| Compound | Case | Method | Remark | Segregation energy relative to an interstitial site in bulk W (negative = favorable segregation) [eV] |
|---|---|---|---|---|
| C at a Σ = 13 (510)[001] symmetric tilt GB in body-centred cubic W | most energetically favourable interstice, solute density of one atom per 0.77 nm² | DFT (r2SCAN) | this method missed its lab check | -3.12 |